Computed values

rev-vdW-DF2//r²SCAN+rVV10 gives the removal of one surface atom as Ag(g) on silver (111) surface, bare before adsorption, with 4.6 × 10¹⁴ I atoms/cm² adsorbed (A = 0.86 nm² per surface cell) (remark: not checked against measurements; an upper bound) an energy required for removal at the least strongly held site found, any ligands being taken from the surface of 3.10 eV.

RPBE at r²SCAN's lattice gives the (C$_{\mathrm{O}}$–Si$_{\mathrm{Zr}}$) defect complex in monoclinic zirconium oxide (P2$_1$/c, #14) (charge +4, at a 3-fold site of O, C1 symmetry, local vibrational mode: the highest of 3, mainly a stretch of O-C) (remark: its lab check passed, but had no case like this) a harmonic frequency ω of 1499 cm-1.

DFT (r2SCAN) predicts that an O atom (bonded to 1 In and 2 Zn; 2.98 Å from the defect) at interstitial H (charge -1; as H on metal; nearest metals Zn at 1.6 Å, Zn at 2.6 Å, Ga at 2.7 Å, Zn at 3.1 Å and In at 3.1 Å) in a-InGaZnO$_4$ (low density, 5.24 g/cc) (remark: such values missed their lab check; a learned potential made the glass; usually not the lowest form at this charge) has a C_Q(¹⁷O) of 4.74 MHz and an asymmetry η$_Q$ of the quadrupole coupling tensor of 0.16.

HSE06 ΔSCF gives an O atom (bonded to 1 H at 0.96 Å and 1 Si at 1.60 Å with an angle of 119°; 4.8 Å from the defect's centre; 3.5 Å into the amorphous SiO2 from the interface at the Si face (0001) of 4H-SiC) at an O vacancy (charge 0; 3.8 Å into the amorphous SiO2 from the interface at the C face (000-1) of 4H-SiC) in a stack of SiO$_2$/4H-SiC stack with (0001) and (000-1) interfaces (remark: atoms' shifts narrowly missed their lab check; one small model of the interface) an O 1s core-level shift with respect to the mean binding energy in the interior of a-SiO$_2$ without the defect of -0.30 eV.

optB88-vdW//rev-vdW-DF2 gives the reaction Ru(Cp)* → Ru(cyclo[CCHCHCHCH])* + H* on Ru(0001) (remark: the same calculation in rev-vdW-DF2 missed its lab check) an activation energy from the adsorbed reactant of 1.08 eV.

PBE0-D3(BJ)/SMD//B3LYP-D4 gives the Si–H bond-breaking reaction of SiGe with HF in aqueous media (cluster model: Si(GeH$_3$)$_2$(OH)–H) (with 3 extra explicit water molecules and 1 M etchant, via an associative route) (remark: this method missed its lab check) an activation free energy at 25 °C (largest rise from the reactants or any earlier minimum) of 63.3 kJ/mol and a decadic logarithm of the Eyring–Polanyi rate per bond in s⁻¹ at 25 °C with etchant at 1 mol dm⁻³ of 1.7.

RPBE//r²SCAN+rVV10 gives the reaction La-O-H* + Hf(NMe2)4 → La-O-Hf(NMe2)3* + HNMe2 (next cycle's ligand exchange; following O-H* + LaCp3 → O-La(C5H5)2* + CpH and then O-La(C5H5)2* + H2O → O-La(C5H5)(OH)* + CpH and then O-La(C5H5)(OH)* + H2O → O-La(OH)2* + CpH; the grafted La is bonded to two O and two OH of the surface) on α-cristobalite SiO$_2$(101) with single silanols (one OH per surface Si) at 4.9 per nm² (lateral cell area of 1.63 nm²) (remark: not checked against measurements; other bonds change too) an adsorption energy of the reactant before it reacts (negative values mean binding) of -0.35 eV.

RPBE//rev-vdW-DF2 gives SiH$_3$Br adsorbed on the Mo(110) surface (remark: the same calculation in rev-vdW-DF2 missed its lab check; some starts fell apart, so it may be short-lived) an adsorption energy E$_{ads}$ (negative = bound) of -1.83 eV and a formation energy E$_f$ with respect to gaseous SiH$_4$, HBr and H$_2$ of -2.51 eV.

rev-vdW-DF2 gives the Langmuir–Hinshelwood step cyclo[CCCH$_2$CHCHCHCH$_2$CH](a) + O(a) → cyclo[CCCH$_2$CHCHCCH$_2$CH](a) + OH(a) over Rh(211) (remark: this method missed its lab check) an E$_{TS}$ − E$_{IS}$, with the reactants adsorbed separately as the initial state of 2.01 eV.

DFT (r2SCAN) gives the (Si$_{\mathrm{Ga}}$–V$_{\mathrm{As}}$) defect complex in gallium(III) arsenide (total magnetic moment 1 μB for q = +1 and 0 μB for q = 0) (remark: one charge is never the lowest (negative U)) a ΔQ (+1/0) of 2.74 amu^½ Å and a maximum atomic displacement between charge states +1 and 0 of 0.24 Å.

r²SCAN+rVV10 gives WCl$_5$ on clean anatase TiO$_2$(101) (intact molecule, surface coverage 0.86 nm^-2) an adsorbate net charge from Bader analysis of -0.21 e, a vacuum-level change caused by the adsorbate of 0.62 eV and a modulus of the adsorbate's Hirshfeld-projected spin magnetic moment of 1.00 Bohr magnetons.

r²SCAN+rVV10 predicts that NaCl-type AlN with Er substituting 8.33% of the cations (no applied stress, one SQS realization with cell contents Al$_{44}$Er$_4$N$_{48}$) has a volume per cation site of 17.58 Å^3.

ωB97X-D3(BJ) predicts that gaseous SiI(OMe) (name: iodo(methoxo)silicon) has an interatomic distance d(Si-I) of 2.502 Å, an interatomic distance d(Si-O) of 1.619 Å and an I–Si–O angle of 104 degrees.

B2GP-PLYP-D3(BJ)//ωB97X-D3(BJ) gives dissociative electron ionisation of an isolated IrO$_2$I molecule into IrOI⁺, atomic oxygen and 2 outgoing electrons (remark: not checked against measurements; a ground state's spin is unsure) a reaction threshold energy from thermochemistry at 0 K of 14.92 eV.

hybrid DFT (HSE06) predicts that hydrogen interstitial defect in amorphous In-Sn-Zn oxide of metal composition In:Sn:Zn = 3:1:2 (model 1 (145 atoms/cell), Fermi level at E$_C$, reservoir ½H$_2$) (remark: a learned potential made the glass; the activation energy is too high, to judge by measurements) has an E$_{form}$,min + E$_{mig}$ (long-range), charge +1 of -0.09 eV.

scalar-relativistic r²SCAN predicts that an isolated H⁰–Hf⁰ atom pair (lowest state found, positive when the dipole vector (− to +) points toward Hf) has a dipole moment function μ(R) at R = 0.7 Å of 0.52 D, a dipole moment function μ(R) at R = 0.8 Å of 0.69 D, a dipole moment function μ(R) at R = 0.9 Å of 0.78 D, a dipole moment function μ(R) at R = 1 Å of 0.80 D, a dipole moment function μ(R) at R = 1.1 Å of 0.78 D and a dipole moment function μ(R) at R = 1.2 Å of 0.74 D.

rev-vdW-DF2 predicts that the sublimation Ga2(C7H13N2)2(Me)4(s) → Ga2(C7H13N2)2(Me)4(g) (C7H13N2 has SMILES CC(C)[N-]C1=NCCC1) (molecular crystal, P21/c symmetry, primitive-cell Z = 2, hypothetical structure with the Al analogue as template) (remark: this method missed its lab check on differences between like compounds) has a zero-point energy difference (gas − solid) of -4.7 kJ/mol.

HSE06 ΔSCF predicts that a Si atom (bonded to 4 N at 1.67 to 1.90 Å; 3.3 Å from the defect's centre; 0.4 Å into the amorphous Si3N4 from the interface at the N face (000-1) of Al0.25Ga0.75N) at an N vacancy (charge +1; 1.4 Å into the amorphous Si3N4 from the interface at the N face (000-1) of Al0.25Ga0.75N) in a stack of Si3N4 on the polar faces of Al0.25Ga0.75N (remark: atoms' shifts narrowly missed their lab check; one small model of the interface; atoms move off their sites; the frozen core made Si's shifts 12% too large in test molecules) has a Si 2p core-level shift with respect to the mean binding energy in the interior of a-Si$_3$N$_4$ without the defect of 0.20 eV.

ωB97M-V//ωB97X-D3(BJ) gives the gas-phase electron-impact dissociative ionization AlCl(OH2) + e⁻ → Cl⁺ + Al(OH2) + 2e⁻ (remark: not checked against measurements; a structure keeps a stray imaginary mode) a reaction threshold energy from thermochemistry at 0 K of 18.29 eV.

r²SCAN+rVV10 gives the ligand transfer F* + HCl → Cl* + HF, which hands Cl to a top Hf atom (originally bonded to 5 F and 3 O) on F-covered monoclinic HfO$_2$($\bar{1}$11), 18.3 F atoms/nm² (A = 1.31 nm² per surface cell) (remark: this method missed its lab check on barriers; a higher saddle may lie on the way; no saddle was found; the ligand ends on another atom; the starting site has a lower form; the surface is metastable, as it has a lower form) an effective barrier including desorption, defined as the largest rise from any state to a later state of 0.86 eV.

PBE0-D3(BJ)//ωB97X-D3(BJ) gives the gas-phase electron-impact dissociative ionization CH$_2$FI + e⁻ → F⁺ + CH$_2$I + 2e⁻ a reaction threshold energy from thermochemistry at 0 K of 21.94 eV.

optB88-vdW//rev-vdW-DF2 predicts that the reaction 3/10 Mo3Si(s) + MoCl5(g) → 19/10 MoCl2(s) + 3/10 SiCl4(g) (remark: this method missed its lab check, putting depositions too far uphill) has a reaction energy without zero-point or thermal corrections of -2.92 eV, a Gibbs reaction energy at 200 °C, all gases at 1 bar each of -2.00 eV, a Gibbs reaction energy at 300 °C, all gases at 1 bar each of -1.82 eV and a Gibbs reaction energy at 400 °C, all gases at 1 bar each of -1.64 eV.

r²SCAN + Landauer transport gives the (11-24)[1-100] symmetric tilt grain boundary in hcp Os (remark: this method missed its lab check; may not be converged) a specific resistance of 1.19 fΩ m², an electron reflection coefficient R (mean) of 63.7 % and a G/A (Landauer) of 0.5348 ×10¹⁵ S/m².

DFT (r2SCAN) predicts that an In atom (bonded to 5 O and 1 H; to 5 O without the defect; 2.00 Å from the defect) at interstitial H (charge -1; as H on metal; nearest metals In at 1.7 Å, In at 2.0 Å, In at 3.0 Å, In at 3.1 Å and In at 3.1 Å) in am-In$_2$O$_3$ (remark: not checked against measurements; a learned potential made the glass; usually not the lowest form at this charge; includes a lasting rearrangement of the glass; without the cell's charged background, about 0.2 eV higher per unit of positive charge; with the core hole its sign may differ) has an initial-state indium 1s core-electron binding energy minus its mean value in the film without defects of 0.15 eV and an initial-state In 1s core-level binding energy shift relative to the same atom in the defect-free structure of 0.00 eV.